Computed values

We ran r2SCAN meta-GGA on In6IrO12 (R-3) and found that its shear modulus is 63 GPa and its Young modulus is 169 GPa.
We ran r2SCAN meta-GGA on UCoAs2 (P4/nmm) and found that its shear modulus is 65 GPa and its Young modulus is 162 GPa.
When Pd20Te7 (R-3) is calculated with r2SCAN meta-GGA, the shear modulus is 23 GPa and the Young modulus is 65 GPa.
When Y2IrO6 (P212121) is calculated with r2SCAN meta-GGA, the shear modulus is 38 GPa and the Young modulus is 99 GPa.
When LaCu (Pnma) is calculated with r2SCAN+rVV10, the shear modulus is 14 GPa and the Young modulus is 38 GPa.
We ran r2SCAN meta-GGA on SrZn(CO3)2 (R-3) and found that its shear modulus is 32 GPa and its Young modulus is 88 GPa.
We ran r2SCAN meta-GGA on Ti2PbC MAX phase and found that its shear modulus is 81 GPa and its Young modulus is 201 GPa.
When SrMg2N2 (P-3m1) is calculated with r2SCAN meta-GGA, the shear modulus is 78 GPa and the Young modulus is 186 GPa.
We ran r2SCAN+D4 on AgSb2Te4 (R-3m) and found that its shear modulus is 15 GPa and its Young modulus is 39 GPa.
We ran r2SCAN meta-GGA on Fe4GaAl3 (P4/mmm) and found that its shear modulus is 80 GPa and its Young modulus is 201 GPa.
We ran r2SCAN meta-GGA on Ca4AuZn3 (Pmm2) and found that its shear modulus is 17 GPa and its Young modulus is 44 GPa.
When Zr10In3Sb3 (Fmm2) is calculated with r2SCAN meta-GGA, the shear modulus is 56 GPa and the Young modulus is 144 GPa.
We ran r2SCAN+rVV10 on Ba2Sb2O7 (Imma) and found that its shear modulus is 77 GPa and its Young modulus is 196 GPa.
When Cu2GeTe3 (Imm2) is calculated with r2SCAN meta-GGA, the shear modulus is 25 GPa and the Young modulus is 66 GPa.
We ran r2SCAN+rVV10 on Cu2AlS3 (Cc) and found that its shear modulus is 29 GPa and its Young modulus is 80 GPa.
When Sc2S5O13 (P-1) is calculated with r2SCAN+rVV10, the shear modulus is 23 GPa and the Young modulus is 56 GPa.
When MgIrSi (Pnma) is calculated with r2SCAN meta-GGA, the shear modulus is 69 GPa and the Young modulus is 182 GPa.
When kyawthuite (BiSbO4) is calculated with r2SCAN+rVV10, the shear modulus is 70 GPa and the Young modulus is 173 GPa.
We ran r2SCAN meta-GGA on LaCu3 (Pnma) and found that its shear modulus is 23 GPa and its Young modulus is 63 GPa.
We ran r2SCAN meta-GGA on Li2HfMoO6 (Pc) and found that its shear modulus is 61 GPa and its Young modulus is 148 GPa.
When La3Cr2N6 (I4/mmm) is calculated with DFT (PBEsol), the shear modulus is 83 GPa and the Young modulus is 216 GPa.
When Rb2MgZnF6 (P4/mmm) is calculated with r2SCAN meta-GGA, the shear modulus is 45 GPa and the Young modulus is 113 GPa.
We ran r2SCAN+rVV10 on Hf3Se2 (I4/mmm) and found that its shear modulus is 52 GPa and its Young modulus is 124 GPa.
We ran r2SCAN meta-GGA on half-Heusler ZrRuSb and found that its shear modulus is 50 GPa and its Young modulus is 135 GPa.
When BiIn3S6 (P2_1/m) is calculated with r2SCAN+rVV10, the shear modulus is 22 GPa and the Young modulus is 55 GPa.
When Ti4AlC3 (P6_3/mmc) is calculated with DFT (PBEsol), the shear modulus is 146 GPa and the Young modulus is 347 GPa.
When KTiTaO5 (Pnma) is calculated with DFT (PBEsol), the shear modulus is 38 GPa and the Young modulus is 97 GPa.
We ran r2SCAN meta-GGA on ZnTeO4 (Cmmm) and found that its shear modulus is 72 GPa and its Young modulus is 185 GPa.
We ran r2SCAN+rVV10 on Ca2HfO4 (Pbam) and found that its shear modulus is 78 GPa and its Young modulus is 196 GPa.
We ran r2SCAN meta-GGA on Fe5Al4Si (C2/m) and found that its shear modulus is 82 GPa and its Young modulus is 193 GPa.
We ran DFT (PBEsol) on NbRe (Cmmm) and found that its shear modulus is 126 GPa and its Young modulus is 330 GPa.
We ran r2SCAN meta-GGA on Ti3WMo2B4 (Amm2) and found that its shear modulus is 198 GPa and its Young modulus is 474 GPa.